Simulation summary

Task: estimate the PBEsol at r2SCAN's lattice result for an O dopant on a P site complexed with a missing Ga atom (OP–VGa) in zinc-blende gallium phosphide (F-43m) (charge 0, C3v symmetry, local vibrational mode: the highest of 2, 2-fold degenerate).
Answer: harmonic mode frequency ω (64-site supercell, Brillouin zone sampled at one point) 435 cm⁻¹

Q: What does DFT (PBEsol) give for the band of the C-C stretch of CH3 bonded to C (mixed with the rock of CH3 bonded to C; the highest in wavenumber of 3 such; 4 modes per cell) at the reacting site after the step Hf(NEtMe)4 → Hf(NEtMe)3* + NEtMe* on bare β-Si3N4(0001) (1.5 nm² cell) (remark: such values missed their lab check in r2SCAN+rVV10; the product may have lower forms)?
A: The intensity-weighted average harmonic wavenumber is 1041 cm⁻¹.

Q: What does r2SCAN+rVV10 give for a gain peak (mostly the antisymmetric C-H stretch of CH3 bonded to C) in the infrared difference spectrum (after less before, reacting groups only, field normal to the surface, 20 cm-1 line width) of the step EtSH → SEt* + H* (EtSH dissociates at a bond to H) on pristine W(110) slab (supercell cross-section 1.1 nm²) (remark: such values missed their lab check in r2SCAN+rVV10; the product may have lower forms)?
A: The vibrational frequency in the harmonic approximation is 3093 cm⁻¹.

Task: estimate the DFT (PBEsol) result for the band of the C-H stretch of CH bonded to two C and Ru (5 modes per cell) at the reacting site after the step RuCp2 → Ru(C5H5)* + C5H5* on pristine Ir(111) slab (supercell cross-section 1.0 nm²) (remark: such values missed their lab check in r2SCAN+rVV10; the product may have lower forms).
Answer: intensity-weighted average harmonic wavenumber 3159 cm⁻¹

Q: What does PBEsol at r2SCAN's lattice give for Fe on Ga's site next to P on N's site in wurtzite GaN (P63mc) (charge -1, Cs symmetry, local vibrational mode: the 2nd highest of 3, in a phonon gap) (remark: its lab check passed, but had no case like this)?
A: The vibrational frequency in the harmonic approximation is 444 cm⁻¹.

Task: estimate the rev-vdW-DF2 result for the band of the antisymmetric Si-C stretch of CH3 bonded to Si (mixed with the rock of CH3 bonded to Si; 2 modes per cell) at the reacting site after the step O-H* + SiMe3Cl → O-SiMe3* + HCl on hydroxylated monoclinic HfO2(-111) slab carrying 2.3 bridging and 2.3 terminal OH groups per square nanometer (supercell cross-section 1.3 nm²) (remark: such values missed their lab check in r2SCAN+rVV10; the product may have lower forms).
Answer: intensity-weighted average harmonic wavenumber 665 cm⁻¹

Q: What does r2SCAN+rVV10 give for the band of the Si-O stretch of OH bonded to Si (mixed with the motion of the slab's own bonds; bend of OH bonded to Si; 7 modes per cell) at the reacting site after the step Sn-O-H* + HfCl4 → Sn-O-HfCl3* + HCl (earlier: SnCl4 binds at O-H and loses Cl as HCl, then H2O replaces the grafted group's Cl with OH, releasing HCl (three times)) on low-cristobalite SiO2(101) (single-silanol coverage: 4.9 nm⁻²) (supercell cross-section 1.6 nm²) (remark: such values missed their lab check in r2SCAN+rVV10; the product may have lower forms)?
A: The intensity-weighted average harmonic wavenumber is 955 cm⁻¹ and the harmonic frequency with H replaced by D is 934 cm⁻¹.

Task: estimate the PBEsol at r2SCAN's lattice result for a B dopant on a Si site complexed with a Ga dopant on a Si site (BSi–GaSi) in 4H-silicon carbide (4H polytype, charge -1, C1 symmetry, local vibrational mode: the highest of 3, in a phonon gap) (remark: its lab check passed, but had no case like this).
Answer: harmonic mode frequency ω (96-site supercell, Brillouin zone sampled at one point) 689 cm⁻¹

Q: What does DFT (PBEsol) give for the band of the rock of CH3 bonded to N (the highest in wavenumber of 3 such; one mode per cell) at the reacting site after the step SiMe3(NMe2) → SiMe3* + NMe2* on ruthenium(0001) carrying a quarter monolayer of oxygen in hcp hollows, (2×2) (supercell cross-section 1.0 nm²) (remark: such values missed their lab check in r2SCAN+rVV10; the product may have lower forms)?
A: The vibrational frequency in the harmonic approximation is 1160 cm⁻¹.

Task: estimate the rev-vdW-DF2 result for the band of the rock of CH3 bonded to Si (mixed with the bend of OH bonded to Al; the higher in wavenumber of 2 such; 4 modes per cell) at the reacting site after the step O-H* + SiMe3(NMe2) → O-SiMe3* + HNMe2 on saturated AlN(10-10) with one Al–OH bond per topmost Al and one N–H bond per topmost N (supercell cross-section 0.9 nm²) (remark: the product may have lower forms).
Answer: intensity-weighted average harmonic wavenumber 842 cm⁻¹

Q: What does rev-vdW-DF2 give for the band of the bend of OH bonded to In and Zr (the higher in wavenumber of 2 such; one mode per cell) at the reacting site before the step O-ZrCl3* + H2O → O-ZrCl2(OH)* + HCl (earlier: ZrCl4 binds at O-H and loses Cl as HCl) on amorphous InGaZnO4 surface carrying 6.9 × 10¹⁴ OH/cm² (supercell cross-section 1.2 nm²) (remark: such values missed their lab check in r2SCAN+rVV10; one small patch, and a learned potential made the glass; other bonds also changed, which the equation doesn't show)?
A: The vibrational frequency in the harmonic approximation is 1186 cm⁻¹.

Task: estimate the DFT (PBEsol) result for a Cl dopant on a S site complexed with H in an interstitial position (Cl_S–H_i) in 2H-tungsten disulfide (P63/mmc) (2H polytype, at the measured lattice, charge 0, Cs symmetry, local vibrational mode: the highest of 6, mainly a stretch of W-H).
Answer: vibrational frequency in the harmonic approximation 2218 cm⁻¹

Q: What does rev-vdW-DF2 give for the band of the symmetric Si-Cl stretch of Cl bonded to Si (one mode per cell) at the reacting site after the step SiH2Cl2(g) → SiHCl2* + H* (at the two atoms of one dimer (bare Si and bare C)) on clean Si(001)-2×1 (2.4 nm² cell) (remark: the product may have lower forms)?
A: The vibrational frequency in the harmonic approximation is 482 cm⁻¹.

Q: What does RPBE at r2SCAN's lattice give for an Al dopant on a Zn site complexed with a missing Zn atom (AlZn–VZn) in sphalerite zinc telluride (charge -1, Cs symmetry, local vibrational mode: the 3rd highest of 3)?
A: The harmonic mode frequency ω (64-site supercell, Brillouin zone sampled at one point) is 291 cm⁻¹.

Q: What does PBEsol at r2SCAN's lattice give for an Al dopant on a La site complexed with a missing O atom (AlLa–VO) in hexagonal lanthanum oxide (P-3m1) (charge +1, at a 6-fold site of O, C1 but nearly Cs symmetry, local vibrational mode: the 3rd highest of 4, mostly of atoms other than the defect's Al) (remark: its lab check passed, but had no case like this)?
A: The vibrational frequency in the harmonic approximation is 628 cm⁻¹.

Task: estimate the r2SCAN+rVV10 result for a gain peak (mostly the antisymmetric C-H stretch of CH3 bonded to N) in the infrared difference spectrum (after less before, reacting groups only, field normal to the surface, 20 cm-1 line width) of the step SiMe3(NMe2) → SiMe3* + NMe2* on bare Cu(110) (1.1 nm² cell) (remark: such values missed their lab check in r2SCAN+rVV10; the product may have lower forms).
Answer: vibrational frequency in the harmonic approximation 3004 cm⁻¹